Calculated properties

Crystal; Symmetry; System; Theory; Remark; Binding energy (most stable structure identified, positive for attraction and negative for repulsion) [eV]
Cu; Fm-3m; substitutional-interstitial Zn-N pair (Zn on the Cu site), periodic simulation cell of 108 sites; PBEsol on rescaled r2SCAN geometries; not checked against measurements; 0.009